RbSb (P2_12_12_1) (temperature: 600, carriers: holes, doping: 19) was studied in r²SCAN, where its hole mobility μ_h at 600 K along the second-highest-mobility axis (AMSET) equals 1 cm²/(V s), its fraction of hole scattering due to polar phonons in the pure crystal at 600 K equals 96 %, its Fröhlich scattering rate for holes in the pristine material at 600 K equals 471.9 per ps, its μ_h (p = 10¹⁹ cm⁻³, 600 K, AMSET) equals 2 cm²/(V s), its hole conductivity σ_p from AMSET (10¹⁹ holes/cm³, 600 K) equals 4 S/cm and its doping-optimised p-type AMSET power factor along the most favourable axis at 600 K equals 9.9 μW/(cm K²).

Within r²SCAN, MgCu2SiSe4 (Pmn2_1) (temperature: 600, carriers: holes, doping: 19) is found to have a hole mobility μ_h at 600 K along the second-highest-mobility axis (AMSET) of 6 cm²/(V s), a fraction of hole scattering due to polar phonons in the pure crystal at 600 K of 96 %, a Fröhlich scattering rate for holes in the pristine material at 600 K of 126.4 per ps, a μ_h (p = 10¹⁹ cm⁻³, 600 K, AMSET) of 8 cm²/(V s), a hole conductivity σ_p from AMSET (10¹⁹ holes/cm³, 600 K) of 13 S/cm and a doping-optimised p-type AMSET power factor along the most favourable axis at 600 K of 15.0 μW/(cm K²).